Computed values

MoS2 (moly disulfide), 2D form
functional: PBE
EA: 4.03 eV

wurtzite AlP in P63mc, (10-10) surface, 13.3 Å film
functional: HSE06@PBE
theoretical Eg: 2.49 eV
observed: bulk AlP (F-43m): band gap = 2.52 eV

PbBr2 (plumbous bromide), 2D form
functional: HSE06
theoretical widest DOS gap near the Fermi level EF: 3.611 eV
theoretical highest occupied to lowest unoccupied eigenvalue gap: 3.611 eV

MgHgSe2 (11-20) in R3m, 10.7 Å thick film
functional: PBEsol
surface energy σ: 0.35 J/m2